DFT results

orthorhombic BeMgTe$_{2}$ [Pna2$_{1}$], point defect Li$_\text{Be}$
functional: the study of a defect (r²SCAN, against HSE06's band edges, with one trapped carrier's self-interaction removed)
mid-gap defect formation energy in the most favourable chemical-potential limit: -0.28 eV

trigonal Cr$_{2}$O$_{6}$W(10$\bar{1}$1) slab [P$\bar{3}$1m]
functional: DFT-r2SCAN
surface energy σ: 1.6 J/m²

MnSnO4 [Cmmm]
functional: r²SCAN+U
total magnetic moment per atom: 0.0 μ_B/atom

tetragonal GaLuO$_{4}$Zn [P4$_{1}$22]
functional: DFT-HSE06
total magnetic moment per atom: 0.0 μ_B/atom

rhombohedral AsB$_{5}$P$_{4}$ [R3m]
functional: HSE06+D3
theoretical E$_{g}$ (direct): 3.54 eV
bandgap calculated with spin–orbit coupling (SOC): 1.65 eV
ρ: 3.61 g/cm3
signed distance to the hull of all other phases (positive above): 15 meV/atom

tetragonal Al$_{10}$Ge$_{5}$Ti$_{4}$V [I4/m]
functional: DFT-r2SCAN
total magnetic moment per atom: 0.1 μ_B/atom

monoclinic N$_{4}$SiSnSr$_{2}$ [P2$_{1}$], point defect Na$_\text{Sr}$
functional: the study of a defect (r²SCAN, against HSE06's band edges, with one trapped carrier's self-interaction removed)
mid-gap defect formation energy in the most favourable chemical-potential limit: 0.45 eV

Mg2Ni2Ta2O9 [P-3c1], (0001) surface
functional: DFT-r2SCAN
VBM depth below vacuum: 5.5 eV

Rb7LiHf22Te48 [P1, triclinic]
functional: r²SCAN+rVV10
ΔE$_{f}$: -1.0 eV/atom

monoclinic GeO$_{6}$Sn$_{2}$ [P2$_{1}$/c]
functional: DFT-HSE06
theoretical E$_{gap}$: 3.0 eV

tetragonal BrF$_{2}$In [I4$_{1}$/amd]
functional: G₀W₀@r²SCAN
theoretical E$_{g}$ (G0W0): 5.91 eV

triclinic HgO$_{3}$V [P$\bar{1}$]
functional: r²SCAN+rVV10
mean atomic volume: 14 A^3/atom

InTe2 [I4/mcm]
functional: r²SCAN+rVV10
mean atomic volume: 31 A^3/atom

rhombohedral Ba$_{2}$O$_{6}$PbZr [R$\bar{3}$]
functional: DFT-r2SCAN
mean atomic volume: 15 A^3/atom

Zr [Cmcm]
functional: DFT-r2SCAN
ΔE$_{f}$: 0.0 eV/atom

orthorhombic Ca$_{3}$NiP$_{2}$ [Pnma]
functional: r²SCAN+rVV10
mean atomic volume: 21 A^3/atom